Formula; Symmetry; Functional; Remark; Adsorption energy of H less that of CO by r2SCAN [eV]
OsEr2; Pnma, No. 62; DFT (r2SCAN); +1.58 eV and +2.50 eV on other faces; 2.00
C15 Pt2Tm; -; DFT (r2SCAN); +1.34 eV on another face; 1.64